{"compound": "α-cristobalite SiO2(101) with 4.9 single silanols per nm²", "system": "O atom (in Cl3HHfInO2; bonded to H and In; accepting an H bond from O) of the adsorbed product of the step In-O-H* + HfCl4 → In-O-HfCl3* + HCl (earlier: InMe3 binds at O-H and loses Me as CH4, then H2O replaces the grafted group's Me with OH, releasing CH4 (twice)), coverage 0.61 per nm²", "method": "r2SCAN ΔSCF on r2SCAN+rVV10 geometries", "remark": "not checked against measurements; the product may have lower forms", "shift in O 1s core ionisation energy relative to oxygen attached to 2 H in H2O gas [eV]": -2.17, "O 1s XPS shift due to initial-state effects, relative to O with 2 bonded H neighbors in H2O vapor [eV]": 0.42, "screening term in ΔEB(O 1s) relative to O bound to 2 H in H2O(g) [eV]": -2.59}
{"compound": "amorphous 2:1:1 indium-gallium-zinc oxide", "system": "O atom (of a hydroxyl; neighbours Ga at 2.12 Å (which has 6 O), In at 2.18 Å (6 O), In at 2.33 Å (6 O); H at 0.978 Å; 0.98 Å from the defect) at interstitial H (charge +1; as a hydroxyl; nearest metals In at 2.6 Å, In at 2.8 Å, Ga at 2.8 Å, In at 2.9 Å and Ga at 3.1 Å)", "method": "LAK ΔSCF on r2SCAN geometries", "remark": "a learned potential made the glass; without the cell's charged background, about 0.2 eV higher per unit of positive charge", "O 1s chemical shift in binding energy, referenced to the average of all O sites in the defect-free film [eV]": 2.22}
{"compound": "amorphous In-Ga-Zn oxide (In:Ga:Zn = 10:1:1)", "system": "O atom (of a hydroxyl; neighbours Ga at 1.95 Å (which has 4 O), In at 2.40 Å (6 O), In at 2.58 Å (6 O); H at 0.989 Å; 0.99 Å from the defect) at interstitial H (charge -1; as a hydroxyl; nearest metals Ga at 2.4 Å, In at 2.8 Å, In at 3.0 Å, In at 3.1 Å and In at 3.1 Å)", "method": "LAK ΔSCF on r2SCAN geometries", "remark": "a learned potential made the glass; metals trap two of the electrons, and in HSE06 such forms are almost never as stable as charge +1; includes a lasting rearrangement of the glass; without the cell's charged background, about 0.2 eV higher per unit of positive charge", "O 1s chemical shift in binding energy, referenced to the average of all O sites in the defect-free film [eV]": 1.46}
{"compound": "α-aluminum(III) oxide", "system": "substitutional Te impurity at the O site (Te_{O}), charge 0, atom: O with 4 Al at 1.80 to 2.25 Å, 2.8 Å from the defect", "method": "HSE06 ΔSCF on r2SCAN geometries", "remark": "such values missed their lab check", "O 1s core-level shift (CLS) referenced to the ideal bulk crystal [eV]": -0.76}
{"compound": "rutile tin(IV) oxide", "system": "substitutional Au impurity at the Sn site (Au_{Sn}), charge +1, atom: O with 1 Au at 2.02 Å and 2 Sn at 2.09 to 2.11 Å, 2.0 Å from the defect", "method": "PBEsol ΔSCF on r2SCAN geometries", "remark": "such values missed their lab check; less sure, as charge may have moved towards the hole", "O 1s core-level shift (CLS) referenced to the ideal bulk crystal [eV]": 0.66}
{"compound": "amorphous 5:1:6 indium-gallium-zinc oxide", "system": "hydroxyl's O at an O vacancy holding two H (charge +2)", "method": "HSE06 ΔSCF on r2SCAN geometries", "remark": "a learned potential made the glass; without the cell's charged background, about 0.2 eV higher per unit of positive charge; some sites include a lasting rearrangement of the glass", "avg. ΔBE(O 1s) (4 sites, vs. mean O BE of the defect-free film) [eV]": 1.40, "shift in O 1s core-electron binding energy (ΔCEBE) from the O average of the film without defects, minimum of 4 sites [eV]": 0.88, "O 1s core-level binding energy shift relative to the O average in the defect-free film (maximum over 4 sites) [eV]": 1.75}
{"compound": "amorphous In-Ga-Zn oxide (In:Ga:Zn = 1:1:4)", "system": "O atom (neighbours Zn at 1.89 Å (which has 4 O), Zn at 1.92 Å (4 O), Zn at 1.94 Å (4 O); 2.44 Å from the defect) at interstitial H (charge -1; as H on metal; nearest metals Zn at 1.7 Å, Zn at 1.8 Å, Zn at 2.4 Å, Zn at 2.6 Å and Zn at 2.6 Å)", "method": "HSE06 ΔSCF on r2SCAN geometries", "remark": "not checked against measurements; a learned potential made the glass; usually not the lowest form at this charge; without the cell's charged background, about 0.2 eV higher per unit of positive charge", "O 1s chemical shift in binding energy, referenced to the average of all O sites in the defect-free film [eV]": -0.75}
{"compound": "amorphous In2O3", "system": "O atom (of those within 4 Å) whose 1s level changes most at an O vacancy (charge 0)", "method": "HSE06 ΔSCF on r2SCAN geometries", "remark": "not checked against measurements; a learned potential made the glass; most sites may ionize in a larger cell; some sites aren't minima in HSE06; some sites include a lasting rearrangement of the glass", "avg. ΔBE(O 1s) (12 sites, vs. mean O BE of the defect-free film) [eV]": 0.07, "shift in O 1s core-electron binding energy (ΔCEBE) from the O average of the film without defects, minimum of 12 sites [eV]": -0.34, "O 1s core-level binding energy shift relative to the O average in the defect-free film (maximum over 12 sites) [eV]": 0.48, "1σ scatter in ΔEB(O 1s) over 12 sites [eV]": 0.29, "avg. ΔBE(O 1s) (5 sites bonded to 3 In, vs. mean O BE of the defect-free film) [eV]": -0.02, "avg. ΔBE(O 1s) (7 sites bonded to 4 In, vs. mean O BE of the defect-free film) [eV]": 0.13}
{"compound": "HfO2 (amorphous) between the (110) faces of two tungsten electrodes", "system": "O atom (bonded to 2 Hf at 2.03 to 2.16 Å and 2 W at 2.17 Å; 1.6 Å into the amorphous HfO2 from the electrode's outer plane) in a stack", "method": "PBEsol ΔSCF on r2SCAN geometries", "remark": "atoms' shifts narrowly missed their lab check; one small model of the interface; the stack has a lower, rebuilt form; the shift's zero is unsure by a few tenths of an eV", "O 1s core-electron binding energy shift (ΔCEBE), zeroed at the mean for amorphous HfO2 lying 3 to 5.5 Å from the metal [eV]": 0.28, "initial-state part of the O 1s XPS chemical shift, measured from the mean peak position 3–5.5 Å away from the metal in the amorphous HfO2 [eV]": 0.79, "O 1s final-state shift vs. the mean BE in a-HfO2 at 3–5.5 Å from the metal [eV]": -0.51}
{"compound": "clean amorphous InGaZnO4", "system": "O atom (bonded to C, and to Ga of the surface) of intact adsorbed CO2, coverage 0.86 per nm²", "method": "PBEsol ΔSCF on r2SCAN+rVV10 geometries", "remark": "not checked against measurements; one small patch, and a learned potential made the glass; a bond of the surface opens", "O 1s core-electron binding energy shift (ΔCEBE) relative to O bound to C in an isolated CO2 molecule [eV]": -3.45}
{"compound": "amorphous 5:1:3 indium-gallium-zinc oxide", "system": "O atom (of a hydroxyl; neighbours Zn at 1.91 Å (which has 4 O), Zn at 1.97 Å (4 O), Zn at 2.12 Å (5 O); H at 1.007 Å; 1.01 Å from the defect) at interstitial H (charge -1; as a hydroxyl; nearest metals Zn at 2.5 Å, Zn at 2.6 Å, Zn at 2.6 Å, In at 2.9 Å and In at 2.9 Å)", "method": "LAK ΔSCF on r2SCAN geometries", "remark": "a learned potential made the glass; metals trap two of the electrons, and in HSE06 such forms are almost never as stable as charge +1; includes a lasting rearrangement of the glass; without the cell's charged background, about 0.2 eV higher per unit of positive charge", "O 1s chemical shift in binding energy, referenced to the average of all O sites in the defect-free film [eV]": 0.99}
{"compound": "a-Al2O3-coated a-SiO2", "system": "O atom (bonded to 2 Al at 1.74 to 1.75 Å with an angle of 107°; 3.7 Å from the defect's centre; 5.4 Å into the amorphous Al2O3 from the interface) at interstitial H (charge -1; 5.4 Å into the amorphous Al2O3 from the interface) in a stack", "method": "r2SCAN ΔSCF on HSE06 geometries", "remark": "atoms' shifts narrowly missed their lab check; one small model of the interface; includes a wider rearrangement of the stack; atoms move off their sites", "O 1s XPS peak shift toward higher binding energy from the average position inside the amorphous Al2O3 before the defect is introduced [eV]": -1.30}